Simulation summary

formula & space group & system & method & remark & E$_{vac}$ − E$_{CBM}$ [eV] & measured \\
\hline
KGaH$_2$ & Cmcm & (001) surface plane, slab thickness = 13.5 Å & HISS & - & 2.53 & - \\
Ga$_3$N$_2$P & Cmc2$_1$ & (110) surface plane, slab thickness = 10.2 Å & HISS & - & 3.44 & - \\
HNiOCl & R3m & (010) surface plane, slab thickness = 4.9 Å & PBEsol & - & 5.82 & - \\
Cd3Zn2S5 & Imm2 & (100) surface, 7.9 Å film & HSE06 & - & 3.72 & - \\
Pt$_3$TeS$_5$ & - & isolated sheet & HSE06 & doubtful & 3.98 & - \\
CdHgZnS$_3$ & P2$_1$ & (100) surface plane, slab thickness = 6.0 Å & HSE06 & - & 3.63 & - \\
SrScIn & P4/nmm & (100) surface plane, slab thickness = 4.9 Å & rMS-RPBEl & - & 2.24 & - \\
SrSeO$_4$ & I4$_1$/a & (001) surface plane, slab thickness = 6.1 Å & r²SCAN & - & 2.96 & - \\
SrMnF6 & R-3m & (11-20) surface, 3.6 Å film & HISS & - & 5.09 & - \\
GaMoO$_4$F & P4/nmm & (001) surface plane, slab thickness = 8.0 Å & PBEsol & - & 4.95 & - \\
ordered AlP$_{0.25}$As$_{0.75}$ & P3m1 & (11$\bar{2}$0) surface plane, slab thickness = 7.9 Å & HISS & - & 3.63 & - \\
SnO & Pca2$_1$ & isolated sheet, 1L & vdW-DF & - & 2.31 & SnO (P4/nmm): electron affinity = 3.8 eV (printed film about 4 nm thick, UPS) \\